Simulation summary

## CoIr$_{3}$, thin (100)-oriented layer, ≈8 Å thick, Co → Ni substitution at the outermost Co sites
r2SCAN meta-GGA results
remark: doubtful
E$_{vac}$ − E$_{F}$: 5.32 eV

## C$_{2}$Y$_{3}$ (R-3m), (11-20) surface plane, 9.0 Å thick film
r2SCAN+SOC results
E$_{vac}$ − E$_{F}$: 2.59 eV

## TiVCrMn (P4mm), (110) surface, 8.2 Å film
HSE12s results
E$_{vac}$ − E$_{F}$: 4.80 eV

## BaHg$_{2}$ (Imma), (1 1 0) surface plane, 4.3 Å thick film
DFT (PBEsol) results
E$_{vac}$ − E$_{F}$: 2.73 eV

## CoGe$_{2}$RuSr (I-4m2), (1 0 0) surface plane, 4.1 Å thick film
r2SCAN meta-GGA results
E$_{vac}$ − E$_{F}$: 3.69 eV

## AuHf$_{4}$N$_{2}$Sn (P-6m2), (11-20) surface plane, 6.5 Å thick film
r2SCAN+SOC results
E$_{vac}$ − E$_{F}$: 3.69 eV

## CoNb$_{5}$ (Cmmm), (0 1 0) surface plane, 13.3 Å thick film
MGGAC results
E$_{vac}$ − E$_{F}$: 4.68 eV

## TiIrCoGe (I-4m2), (100) surface, 9.6 Å film
r2SCAN+rVV10 results
E$_{vac}$ − E$_{F}$: 4.30 eV

## Ta$_{8}$Ti (I4/mmm), (1 0 0) surface plane, 19.6 Å thick film
HSEsol results
E$_{vac}$ − E$_{F}$: 3.88 eV

## C$_{4}$Ta$_{2}$WZr, thin (11-20)-oriented layer, ≈8 Å thick, Ta → V substitution at the outermost Ta sites
r2SCAN meta-GGA results
E$_{vac}$ − E$_{F}$: 3.86 eV

## Bi$_{2}$PY$_{3}$ (P-3m1), (10-10) surface plane, 14.6 Å thick film
AM05 results
E$_{vac}$ − E$_{F}$: 2.96 eV

## AlO$_{3}$Sn (P-31m), (11-20) surface plane, 7.5 Å thick film
vdW-DF3-opt2 results
remark: doubtful: a missing or small moment may come from starting with too little spin, or none
E$_{vac}$ − E$_{F}$: 4.15 eV